crystal, space group, system, method, remark, result
BaB2S4, Cc, -, HSE06 hybrid DFT, -, calculated band gap 3.59 eV
Cu1 Li3 Ni4, Pmna, -, r2SCAN meta-GGA, -, net magnetic moment μ 0.16 μ_B/atom
Ni2RhP, I-42m, -, r2SCAN meta-GGA, -, V/N 11.7 Å³/atom
Co2(AsO4)Cl, P21/m, -, DFT (PBEsol), -, largest atom-resolved magnetic moment 2.34 Bohr magnetons; net magnetization 0.00 T; magnetic energy difference ΔE = E_other − EFM (lowest-energy other order) -41 meV per magnetic atom
Pr1 Sn2, Cmmm, -, r2SCAN+rVV10, 4f moments left out, net magnetic moment μ 0.00 μ_B/atom
Zr3Mn4Si4, Immm, -, r2SCAN meta-GGA, -, bulk modulus 124 GPa
S2 Sc4 Sn1, Cmcm, -, r2SCAN meta-GGA, -, ρ 4.19 g cm⁻³; energy relative to competing phases 19 meV/atom; atomisation energy per atom 5.09 eV/atom; density of states at the Fermi level 0.61 per eV per atom
V2GeC, P63/mmc, no spin, r2SCAN meta-GGA, -, V/N 11.7 Å³/atom
As1 Co2, Amm2, -, PBEsol+DMFT at 600 K with a fixed double counting, -, "smaller of the magnetic-ion shares of the valence and conduction band edge states in DMFT, taken as 0 when no gap exists or a wide band sets it 0.00 %"
Ag1 I1 In2 Te3, Cm, -, HSE06 hybrid DFT, -, calculated band gap 1.27 eV
Li6 Pd2 Si1, R3̄m, -, r2SCAN meta-GGA, -, V/N 13.7 Å³/atom
As4 Ga1 In3, P4̄3m, -, r2SCAN+rVV10, -, net magnetic moment μ 0.00 μ_B/atom
Cs2HgTe, Fm-3m, -, r2SCAN+rVV10, -, net magnetic moment μ 0.00 μ_B/atom
Cu1 Sc1 Si1, Pnma, -, r2SCAN meta-GGA, -, shear modulus G 68 GPa; Young's modulus E 173 GPa
(001) Ce3 Os1 Si1 surface, Fmmm, -, r2SCAN meta-GGA, -, E_surf 1.14 J m-2
Ag6 Cr1 F12, R3̄, -, r2SCAN meta-GGA, -, V/N 14.3 Å³/atom
Li2IrF6, P-31m, -, HSE06 hybrid DFT, -, calculated band gap 2.19 eV
Cu1 Pt1 Y1, Pnma, -, r2SCAN meta-GGA, -, bulk modulus 122 GPa
Mn2PdB, Cmcm, -, DFT (PBEsol), -, net magnetic moment μ 0.00 μ_B/atom
Al1 Fe3 Pt4, P4/mmm, -, r2SCAN meta-GGA, -, ΔHf -0.52 eV/atom
Zr2Mn3Ni, P63/mmc, "double counting: fixed, bands: pbesol, kelvin: 600", PBEsol+DMFT at 600 K with a fixed double counting, -, "smaller of the magnetic-ion shares of the valence and conduction band edge states in DMFT, taken as 0 when no gap exists or a wide band sets it 0.00 %"
Br1 Ca4 F1 N2, R3̄m, -, r2SCAN meta-GGA, -, net magnetic moment μ 0.00 μ_B/atom
Al1 Cs1 O2, Fd3̄m, -, r2SCAN meta-GGA, -, ρ 4.75 g cm⁻³; energy relative to competing phases -161 meV/atom; atomisation energy per atom 5.26 eV/atom
Co1 Ge2 O7 Sr2, P4̄2₁m, -, r2SCAN meta-GGA, -, bulk modulus 85 GPa